DFT results

When tetragonal Nb6WPd (I4/mmm, tetragonal) is calculated with SevenNet-0 (machine-learned potential), the formation enthalpy is -0.10 eV per atom.

When tetragonal KGaSnS4 (I-4, tetragonal) is calculated with SCAN, the formation enthalpy is -0.87 eV per atom.

When tetragonal Ti4CoAg3 (P4/mmm, tetragonal) is calculated with r2SCAN+rVV10, the formation enthalpy is -0.03 eV per atom.

We ran r2SCAN-L on BaAg2SbSi (I4mm) and found that its formation enthalpy is -0.40 eV per atom.

When tetragonal Sr3HfSnO7 (I4mm, tetragonal) is calculated with MS-PBEl (remark: doubtful: it includes the strain energy of another functional's geometry), the formation enthalpy is -2.76 eV per atom.

We ran SCAN on monoclinic BeGePSb (Cc, monoclinic) (remark: doubtful: it includes the strain energy of another functional's geometry) and found that its formation enthalpy is -0.12 eV per atom.

We ran RPA@r2SCAN on Cr2ZnN (P63/mmc) and found that its formation enthalpy is -0.24 eV per atom.

When Li2GeTe3 (Cc) is calculated with WC (remark: doubtful: it includes the strain energy of another functional's geometry), the formation enthalpy is -0.47 eV per atom.

We ran PBEsol on orthorhombic Co5Ge (Cmmm, orthorhombic) and found that its formation enthalpy is -0.07 eV per atom.

When orthorhombic HfWB2 (Amm2, orthorhombic) is calculated with PBEsol, the formation enthalpy is -0.73 eV per atom.

When orthorhombic Y2Ir2Co (Immm, orthorhombic) is calculated with BLYP (remark: doubtful: it includes the strain energy of another functional's geometry), the formation enthalpy is -0.72 eV per atom.

We ran r2SCAN+D3(BJ) on WTiMoS6 (P3m1) and found that its formation enthalpy is -1.15 eV per atom.

We ran RPA@r2SCAN on hexagonal Ti2CSb (P63/mmc, hexagonal) and found that its formation enthalpy is -0.76 eV per atom.

When hexagonal Ag5Al4 (P63/mcm, hexagonal) is calculated with PET-MAD-S 1.6 (machine-learned potential), the formation enthalpy is 0.05 eV per atom.

When rhombohedral HgPb2Sn2Te5 (R3m, rhombohedral) is calculated with TM, the formation enthalpy is -0.27 eV per atom.

We ran HSE06 on cubic MgZrRhIn (F-43m, cubic) and found that its formation enthalpy is -0.62 eV per atom.

When cubic NaMoTl2F6 (Fm-3m, cubic) is calculated with LDA (remark: doubtful: it includes the strain energy of another functional's geometry), the formation enthalpy is -2.30 eV per atom.

We ran LDA on rhombohedral In2Ni3As (R-3m, rhombohedral) (remark: doubtful: it includes the strain energy of another functional's geometry) and found that its formation enthalpy is -0.15 eV per atom.

When tetragonal LuRhIn5 (P4/mmm, tetragonal) is calculated with r2SCAN, the formation enthalpy is -0.47 eV per atom.

When trigonal WZrS2Se2 (P3m1, trigonal) is calculated with optB88-vdW (remark: doubtful: it includes the strain energy of another functional's geometry), the formation enthalpy is -1.04 eV per atom.

We ran PBEsol on tetragonal Sr2ZrTaO6 (I4/m, tetragonal) and found that its formation enthalpy is -3.16 eV per atom.

We ran RPA@PBEsol on tetragonal TiFe2In (P4/mmm, tetragonal) (remark: doubtful: it includes the strain energy of another functional's geometry) and found that its formation enthalpy is -0.01 eV per atom.

We ran HSE06 on trigonal Ca3SeTe2 (P-3m1, trigonal) and found that its formation enthalpy is -1.95 eV per atom.

We ran r2SCAN on monoclinic ordered AuCNSe0.5S0.5 (Pm, monoclinic) (remark: doubtful: it includes the strain energy of another functional's geometry) and found that its formation enthalpy is 0.40 eV per atom.